Within PBEsol, Ag4CuAl5 (P-6m2) (at 3 GPa) is found to have an electronic density of states near the Fermi level (within about 0.2 eV) of 0.248 states/eV per atom. Within PBE+D3(BJ), Nb1 S8 W3 (Pmm2, No. 25) (+3.6% biaxial strain in the (010) plane) is found to have an electronic density of states near the Fermi level (within about 0.4 eV) of 0.219 states/eV per atom, a strain energy of 37.78 meV atom⁻¹ and an average of the two in-plane principal stresses (tension taken as positive) of 8.953 GPa. Within LDA, GaIn2As2Sb (P3m1) (remark: without LO-TO splitting) is found to have an ω_max(Γ) of 245 cm-1. CuAu-ordered In0.5Ga0.5Sb (P-4m2, No. 115) (-0.5% biaxial strain in the (001) plane) was studied in LDA, where its strain along the (001) plane normal equals 0.520 %. Within PBEsol, TiMoSe2Te2 (P3m1) (remark: doubtful: it includes the strain energy of another functional's geometry) is found to have an enthalpy of formation of -0.61 eV/atom. In1 Ti1 (P4/mmm, No. 123) was studied in WC, where its Debye temperature from elastic constants equals 356.9 K. Cd7 S4 Te4 Zn1 (R3m, No. 160) (+1% uniaxial strain along [0001]) was studied in PBE, where its strain energy equals 0.575 meV atom⁻¹ and its σ (uniaxial, tension positive) equals 0.615 GPa. N2 Si1 Zn1 (P-6m2, No. 187) was studied in r2SCAN+rVV10, where its electronic density of states near the Fermi level (within about 0.2 eV) equals 0.371 states/eV per atom.